Computed values

With r2SCAN, we obtain for Ru2Ta2Y (space group I4/mmm, tetragonal) a volume-normalised absorption cross-section of a small spherical particle in water over 400–700 nm of 12 μm²/μm³ and a volume-normalised absorption cross-section of a small spherical particle in water over 700–1350 nm of 6.3 μm²/μm³. Calculations on WScB4 (space group Immm, orthorhombic) with r2SCAN yield a volume-normalised absorption cross-section of a small spherical particle in water over 400–700 nm of 16 μm²/μm³ and a volume-normalised absorption cross-section of a small spherical particle in water over 700–1350 nm of 6.8 μm²/μm³. With r2SCAN, we obtain for Ba3LaZn4 (space group P4/mmm) a volume-normalised absorption cross-section of a small spherical particle in water over 400–700 nm of 31 μm²/μm³ and a volume-normalised absorption cross-section of a small spherical particle in water over 700–1350 nm of 7.3 μm²/μm³. Calculations on Co2ZrB2 (space group I4/mmm, tetragonal) with r2SCAN yield a volume-normalised absorption cross-section of a small spherical particle in water over 400–700 nm of 19 μm²/μm³ and a volume-normalised absorption cross-section of a small spherical particle in water over 700–1350 nm of 4.3 μm²/μm³.